DFT results

## Ru2PtCoAl2 [No. 99]
PBE results
magnetic moment: 0.40 μ_B/atom

## cubic K3Sb [Fm-3m], (110) surface, 14.5 Å film
optB88-vdW results
remark: doubtful: it includes the strain energy of another functional's geometry
E_surf: 0.44 J/m²

## Ta3HfTi4Si8 [Pmm2]
PBEsol results
DOS near E_F (about ±0.4 eV): 0.597 states/eV per atom

## Al2SeS [No. 31], (100)-oriented surface, thickness t = 7.5 Å
PBE0@PBE results
computed direct band gap: 3.132 eV